Task: estimate the DFT-r2SCAN result for a neutral Cd monovacancy (V_Cd) (site 5 of 6) in Cd6SSe3Te2 (No. 6) (24 atoms per supercell, pure elements as reference).
Answer: formation energy 3.44 eV

Q: What does WC give for Ga substituting for Al (next to 4 Al, 2 Nb, 4 Ni and 4 Ru) in NbRu2NiAl2 (Amm2) (25% Ga)?
A: The density of states within about 0.4 eV of the Fermi level is 0.561 states/eV per atom.

Task: estimate the DFT-PBEsol result for a neutral Ir monovacancy (V_Ir) in Sc2IrPt (No. 65) (32 atoms per supercell, pure elements as reference).
Answer: formation energy 1.62 eV

Task: estimate the DFT-r2SCAN result for a (001)-oriented surface of Mg3MoN3 (No. 63) (6.7 Å thick film).
Answer: calculated band gap 0.00 eV